DFT results

| crystal | space group | system | method | result |
|---|---|---|---|---|
| 1T-HfS2 | P-3m1 | As on Hf's site | DD-RSH-CAM | shortest As–S separation, defect charge 0 2.44 Å; off-center distance of the As dopant, charge state 0 0.01 Å; shortest As–S separation, defect charge -1 2.50 Å; off-center distance of the As dopant, charge state -1 0.01 Å |
| cubic cadmium sulfide | F-43m | As_Cd | DD-RSH-CAM | shortest As–S separation, defect charge +3 2.20 Å; off-center distance of the As dopant, charge state +3 0.02 Å; shortest As–S separation, defect charge +1 2.37 Å; off-center distance of the As dopant, charge state +1 0.11 Å |
| 3R-MoS2 | R3m | As on Mo's site | HSE06 hybrid DFT | shortest As–S separation, defect charge 0 2.41 Å; off-center distance of the As dopant, charge state 0 0.04 Å; shortest As–S separation, defect charge -1 2.41 Å; off-center distance of the As dopant, charge state -1 0.04 Å; shortest As–S separation, defect charge -2 2.44 Å; off-center distance of the As dopant, charge state -2 0.05 Å |